Calculated properties

Task: estimate the PBE result for NiSi2 [Fm-3m].
Answer: cell length a 5.449 angstrom, calculated density 4.715 g/cm^3, mean nearest-neighbour (NN) spacing 2.360 angstrom and mean bond length at the Ni site for 8-fold coordination 2.360 angstrom
As measured, NiSi2 (Fm-3m) has a = 5.406 Å (cubic) and a density of 4.83 g/cm³ (cubic, 298 K).

Q: What does PBEsol give for Cr substituting for Fe in LiFeP [P4/nmm] (12.5% Cr)?
A: The cell length a is 3.649 angstrom, the unit cell dimension c is 5.938 angstrom, the average nearest-neighbor distance at the 4-coordinate dopant site is 2.268 angstrom and the relative change in volume per atom is 0.586 %.